First-principles data

When orthorhombic Tl2HgTe4 in Fddd is calculated with r2SCAN+rVV10, the magnetic moment per atom is 0.00 μB per atom.